First-principles data

With DFT-PBEsol, we obtain for carbon interstitial at the Σ75 asymmetric grain boundary (3 -4 0)/(2 -11 10) in face-centered cubic iridium, misorientation angle 52.2° (number 51 of 160 candidate sites, most stable first, ranked by a machine-learned force field, solute areal density 0.9 nm⁻²) (remark: not checked against measurements) an energy change on moving the solute from its most stable site in bulk Ir to this site (negative if bound) of -0.95 eV.